* Na<sub>2</sub>Ba<sub>6</sub>Si<sub>4</sub>O<sub>15</sub> in P2<sub>1</sub>/c: DFT-r2SCAN bulk elastic modulus 82 GPa